Simulation summary

RbK2LaCl6 (space group R3), +1.5% uniaxial strain along [0001] by r2SCAN → lowest optical phonon frequency at Γ (imaginary shown as negative) 51.77 cm⁻¹, one-third of the trace of the high-frequency dielectric tensor 2.314, direction-averaged n(0) 1.521, n<sub>e</sub> − n<sub>o</sub> -0.004